Simulation summary

formula & symmetry & system & functional & cell parameter a [Å] & lattice parameter b [Å] & length of lattice vector c [Å] & ρ_calc [g/cm³] & mean nearest-neighbour distance [Å] & minimum first-shell coordination distance d_min of Pt [Å] \\
\hline
Mo2PtAg & Pmm2 & +2% uniaxial strain parallel to [001] & DFT-PBE & 2.734 & 4.533 & 5.156 & 12.86 & 2.734 & 2.734 \\